Calculated properties

formula  symmetry  case  theory  remark  EA [eV]  measured
tetragonal SrH4N2  I4_1/amd  (1 1 0) facet, 5.8 Å thick film  HSE06  -  1.46  -
MgLa2HfO6  -  (11-20) film, ≈11 Å thick, O → Se substitution at the outermost O sites  HSEsol+SOC  -  3.87  -
monoclinic SrInClBr2  P2_1/m  (0 1 0) facet, 11.8 Å thick film  HSE12+SOC  -  1.95  -
monoclinic Pb3Sn3SeTe5  P2/m  (1 1 0) facet, 11.6 Å thick film  MS2  -  4.15  -
hexagonal WN2  P6_422  (10-11) facet, 11.9 Å thick film  HSE06  -  4.60  -
monoclinic AgSbS2  P2/c  (0 0 1) facet, 10.8 Å thick film  SCAN  -  4.02  -
CdHgTe2  P3m1  (11-20) surface, 6.9 Å film  HSE03  -  3.73  -
monoclinic BaSiSe3  C2/m  (0 0 1) facet, 5.3 Å thick film  PBEsol  -  2.66  -
orthorhombic Sr2CdSb2  Cmc2_1  (1 0 0) facet, 7.1 Å thick film  PBEsol  -  3.59  -
rhombohedral AlPSe3  R3  sheet, 2-layer-thick film  rVV10  doubtful  4.38  -
monoclinic Sc2S3  C2/c  (0 1 0) facet, 10.8 Å thick film  r2SCAN+D3(BJ)  -  4.13  -
monoclinic ZrO2  P21/c  (001) surface, 5.2 Å film  r2SCAN  -  2.98  ZrO2 (phase not stated): electron affinity = 2.5 eV
Pb2SSe  I41/amd  (001) surface, 9.0 Å film  HSEsol  -  3.61  -
tetragonal NaAgC2  P4/mmm  (1 1 0) facet, 15.8 Å thick film  PBEsol+D3  -  3.86  -
orthorhombic Fr2Ni3S4  Fmmm  (1 1 0) facet, 10.1 Å thick film  r2SCAN  -  3.45  -
monoclinic CsRbSb2S4  C2  (1 0 0) facet, 7.9 Å thick film  HSE06  -  1.66  -
ZrS2  -  (001) film, about 13 Å thick  HISS+SOC  -  5.17  -
PtPd2Te3Se3  -  sheet  HSE06  doubtful  3.96  -
monoclinic HfPt2S3Se3  Cm  sheet, 3-layer-thick film  optB86b-vdW  doubtful  5.30  -
monoclinic CaZnTeO5  C2/c  (0 1 0) facet, 9.2 Å thick film  r2SCAN  -  4.12  -
trigonal Rb2MgFeH6  P-3m1  (11-20) facet, 9.0 Å thick film  HSE12s  -  1.89  -
monoclinic ordered SnS0.5Se1.5  P2/m  sheet, 1-layer slab  rev-vdW-DF2  doubtful  5.57  -
Li2TeI6  -  sheet  HSE06  -  4.04  -
Mg2HgZnS4  P3m1  (11-20) surface, 4.0 Å film  PBEsol+D3(BJ)  -  3.44  -
alpha-V2O5  Pmmn  (1 0 0) facet, 5.3 Å thick film  HSE06  -  5.27  V2O5 (Pmmn): electron affinity = 6.46 eV
monoclinic GaAlTe3  Cc  (0 1 0) facet, 12.6 Å thick film  HSE06  -  4.10  -
CoSb2-type RhP2  -  (1 0 0) facet, 10.6 Å thick film  rSCAN  -  5.32  -
trigonal TlCrVI6  P312  (11-20) facet, 14.2 Å thick film  LDA  -  4.96  -
ilmenite-type ZnSnO3  -  (11-20) facet, 8.0 Å thick film  r2SCAN  -  5.30  -
MoTlOI4  C2  sheet, 1 layer  HSE06  not the ground state  4.93  -
rhombohedral Ga3Al2N2As3  R3m  (11-20) facet, 3.7 Å thick film  HSE03  -  3.15  -
CdAt2  -  sheet  TASK  -  3.14  -